Simulation summary

La2Hf2O7 [P21], on the lattice of La2Ti2O7
functional: r2SCAN
remark: without LO-TO splitting
top zone-centre optical mode: 866 cm^-1
expt.: unstrained La2Hf2O7 (pyrochlore, Fd-3m): highest zone-centre phonon 755 cm⁻¹ (powder, highest Raman-active mode, F2g, Raman spectroscopy)

TiAgGa [P63/mmc, hexagonal], +1.5% equibiaxial strain in (0001)
functional: HSE06
computed bandgap: 0.0 eV

CuSnBi [I4mm, tetragonal]
functional: LDA
ΔHf: 0.2 eV per atom

ZrS5 [Cmcm]
functional: MACE-MPA-0+D3(BJ) (machine-learned potential)
ΔHf: -0.8 eV per atom

C4Te6 [P21/c, monoclinic], at 8 gigapascals
functional: rVV10
remark: doubtful
avg. NN distance rNN: 1.919 Å
smallest first-neighbour distance of tellurium: 2.051 Å
longest Te–X distance (X = first-shell neighbor): 2.127 Å

Sr3In3Ge2TaO14 [P321, trigonal]
functional: PBEsol
remark: doubtful
orientationally averaged effective hole mass (harmonic average): 3.878 mₑ

Y2Se3 [P-3m1, trigonal], [1-100], [0001] shear strain component = +1.5%
functional: QSGW
computed smallest valence-to-conduction band gap at the same k-point: 2.603 eV
median photon energy hν for optical transitions: 5.569 eV

ZrW3CrN5 [R3m, rhombohedral]
functional: MACE-MPA-0 (machine-learned potential)
ΔHf: -0.4 eV per atom

BaBF5 [Pmn21, orthorhombic], +1.5% (001) biaxial strain, out-of-plane dimension fixed
functional: PBEsol
computed bandgap: 7.6 eV

In3Y4BN8 [P3m1, trigonal], at 10 gigapascals
functional: LAK
conduction-band effective mass: 0.18 mₑ

C4H9NO4Se [Pc, monoclinic], at 3 gigapascals
functional: r2SCAN
orientationally averaged effective hole mass (harmonic average): 1.593 mₑ

WCu5 [Amm2, orthorhombic], -4.5% equibiaxial strain in (100)
functional: r2SCAN
V/N: 12 Å³ per atom